Formula	Symmetry	System	Method	Remark	Result
m-HfO2	-	complex of S substituting for O and Nb substituting for Hf, charge 0, spin 1/2, on the O site with 3 Hf at a mean 2.08 Å, about C1 symmetry, nucleus: O with 2 Hf at 2.07 to 2.08 Å and 1 Nb at 2.09 Å, 2.09 Å from the atom with the most spin	r2SCAN on HSE06 geometries	the sign means little, as η is near 1	quadrupole coupling eQVzz/h of ¹⁷O 2.21 MHz
monoclinic ZrO2	P21/c, #14	complex of C substituting for O and Al substituting for Zr, charge 0, spin 1/2, on the O site with 3 Zr at a mean 2.09 Å, about C1 symmetry, nucleus: O with 3 Zr at 2.03 to 2.17 Å, 2.98 Å from the atom with the most spin	r2SCAN on HSE06 geometries	this charge is never the stable one	quadrupole coupling eQVzz/h of ¹⁷O 0.49 MHz; net spin on the atom (in its Voronoi cell) 0.021 electrons
α-Al2O3	-	complex of Zr substituting for Al and N substituting for O, charge +1, spin 1/2, about C1 symmetry, nucleus: O with 4 Al at 1.85 to 2.02 Å, 2.62 Å from the atom with the most spin	r2SCAN on HSE06 geometries	-	quadrupole coupling eQVzz/h of ¹⁷O 2.19 MHz; net spin on the atom (in its Voronoi cell) 0.048 electrons